DFT results

[DFT-PBEsol] CrB2, (11-20) film, about 7 Å thick, with W for the outermost Cr: DOS within ~0.2 eV of EF = 0.695 states/eV per atom, largest on-site spin moment = 0.707 Bohr magnetons
[DFT-PBE] MoCoSi (F-43m): heat of formation = -0.2 eV per atom
[DFT-PBE] stishovite (silica) (P4₂/mnm), neutral Si vacancy (V_Si), 24-atom cell: average outward relaxation of the first-neighbor shell around the defect = 0.117 Å, maximum host-atom displacement Δr_max = 0.147 Å
[DFT-PBEsol] GeAsSe, Ga substituting for Ge (site 2 of 2) in a sheet, 1 in 8: substitution energy = 0.4 eV
[PET-OMat-S (machine-learned potential)] MnFeNi (I4mm), neutral Mn vacancy (V_Mn), 54-atom cell, from the pure elements: E_form = 1.4 eV
[revPBE] PtPdGeSi (Pmc21), (010) surface, 6.1 Å film: DOS within ~0.2 eV of EF = 0.435 states/eV per atom
[rSCAN] Al₃In₂GaTe₃Se₃, two-dimensional structure (remark: doubtful): ionisation energy = 5.7 eV
[PET-MAD-S 1.6 (machine-learned potential)] BaCa₂F₆ (Immm): mean atomic volume = 15 Å^3/atom
[DFT (r2SCAN)] alpha-quartz germanium dioxide: calculated maximum gap around the Fermi energy = 3.993 eV, calculated energy separation between the highest filled and lowest empty states = 3.993 eV; vs expt.: band gap 6.6 eV (hexagonal, quartz type)
[PW91] TaWN₂ (Pmc2₁): DOS within ~0.2 eV of EF = 0.411 states/eV per atom
[PET-OMAD-S (machine-learned potential)] Ba3SrAg8As8 (I4/mmm): max. Γ phonon freq. (computed cell) = 187.0 1/cm, formation energy referenced to the I4/mmm phases of BaAg₂As₂ and SrAg₂As₂ = 1.882 meV per atom
[DFT-PBEsol] BaTaSbO₆ (P312), (11-20) face, 10.7 Å film: ionisation energy = 7.2 eV
[PBE0] thorium oxyselenide (P4/nmm), As substitutional on Se (As_Se), 1 in 8: calculated energy separation between the highest filled and lowest empty states = 1.127 eV, M_tot per cell = 1 Bohr magnetons, largest on-site spin moment = 0.311 Bohr magnetons
[DFT-PBE] cubic zirconium nitride, Sn substitutional on Zr (Sn_Zr), 1 in 16: unit-cell parameter a = 4.617 Å, average of the 6 shortest interatomic distances from the doping site = 2.345 Å, lattice volume change on a per-atom basis = 1.388 %
[DFT (r2SCAN)] NaBeAs (P6₃/mmc), Fe substitutional on Be (Fe_Be), 1 in 8: unit-cell parameter a = 3.859 Å, c-axis lattice parameter = 8.936 Å, average of the 3 shortest interatomic distances from the doping site = 2.335 Å, lattice volume change on a per-atom basis = 3.065 %
[DFT (LDA)] B20 cobalt monosilicide, (001) face, 17.7 Å film: vacuum work function = 4.8 eV; vs expt.: CoSi (P213): work function 4.87 eV (polycrystal)
[PET-MAD-S 1.6 (machine-learned potential)] MoSiC₂ (P6₃mc) (remark: without LO-TO splitting): ω_max(Γ) = 764 1/cm
[DFT (r2SCAN)] Al₃P₂As (P3m1), (11-20) face, 9.9 Å film (remark: doubtful: it includes the strain energy of another functional's geometry): surface formation energy = 1.0 J/m^2
[AM05] Cu (Fm-3m), neutral H interstitial, 27-atom cell, from the pure elements (remark: doubtful: it includes the strain energy of another functional's geometry): E_form = 0.4 eV
[DFT-PBE] ordered Hf₀.₅Ti₀.₅SSe (Pm) (remark: doubtful: it includes the strain energy of another functional's geometry): heat of formation = -1.3 eV per atom
[DFT-PBEsol] ordered Zr₀.₅Ti₀.₅Ge (Pmma): DOS within ~0.4 eV of EF = 0.564 states/eV per atom
[PET-OMat-S (machine-learned potential)] MgS (P63mc), (10-10) surface, 3.4 Å film: surface formation energy = 0.4 J/m^2
[DFT (r2SCAN)] Cd2Sn2GeO8 (P-1): unit-cell parameter a = 3.148 Å, unit cell dimension b = 7.156 Å, c-axis lattice parameter = 8.292 Å
[DFT-PBE] SrCo₂As₂ (I4/mmm), Si substitutional on As (Si_As), 10% Si: unit-cell parameter a = 3.993 Å, c-axis lattice parameter = 11.41 Å, average of the 4 shortest interatomic distances from the doping site = 2.254 Å, lattice volume change on a per-atom basis = -0.918 %